According to HSE06+D3, rhombohedral ordered ScGa0.5Al0.5S3 [R3m, no. 160] has a formation enthalpy of -1.6 eV per atom.
At the r2SCAN level, the (10-10) facet of hexagonal Y5Pd3 [P63/mcm, no. 193] shows a surface energy σ of 1.1 J/m^2.
According to PET-MAD, on structures that it relaxed and DFT didn't, the (001) facet of triclinic Bi26MnThAsSe18S2 [P1, no. 1] (remark: on the Bi side of (001), next to Bi) has a co-adsorption energy of neighbouring H2O fragments from a machine-learning interatomic potential at its own optimised geometries of 2.24 eV.
At the r²SCAN+rVV10 level, tetragonal K2Ba3Hf2O5ClF5 [P4/nmm, no. 129] shows an average volume per atom of 17 A^3/atom.
At the r2SCAN level, the (10-17) surface of HfTi4N5 [R-3m] shows a surface energy σ of 1.8 J/m^2.
At the r2SCAN level, the (100) facet of monoclinic Cs2La2Ti3O10 [P21/c, no. 14] shows an ionization potential (IP) of 3.0 eV.
According to r²SCAN, from the Fermi surface, tetragonal Co3BeAl2 [P4/mmm, no. 123] has a ⟨ωp⟩ of 4.52 eV.
According to r2SCAN, tetragonal Sr2La2Cu3O10 [I4/mmm, no. 139] has a max. atomic moment of 0.54 μ_B, a saturation magnetisation μ_0M_s of 0.00 T, a magnitude of the spin polarisation of the Fermi-level density of states of 0.00 % and an energetic preference for ferromagnetism over the lowest-lying alternative ordering of -10 meV per magnetic atom.
According to r2SCAN, CoSb2 [P21212] has a formation enthalpy of -0.1 eV per atom. In the lab, CoSb2 (P21/c) shows a formation enthalpy of -54 kJ/mol (298 K).
According to r2SCAN, tetragonal ScTa2N [I4/mmm, no. 139] has an elastic shear modulus of 93 GPa and a tensile modulus of 241 GPa.
According to r²SCAN+rVV10, trigonal Zr2Hg4In2N [P-3m1, no. 164] has a calculated bandgap energy of 0.0 eV.
According to DD-r²SCANH with spin-orbit coupling, GeSi2O6 [C2/c] has an excess of the smallest direct bandgap over the fundamental bandgap at the DD-r2SCANH level of 0.21 eV.
According to r2SCAN, trigonal Sr11Ta3O18 [P321, no. 150] has a magnetization M of 0.0 μB/atom.
At the r2SCAN level, orthorhombic Ca9In2O12 [Cmcm, no. 63] shows a formation enthalpy of -2.9 eV per atom.
At the r2SCAN level, orthorhombic Y12ZrPd12Sn11 [Amm2, no. 38] (remark: the magnetic order is undecided) shows a magnetization M of 0.0 μB/atom.
At the HSE06 level, beta-sulfur trioxide shows a calculated bandgap energy of 7.5 eV.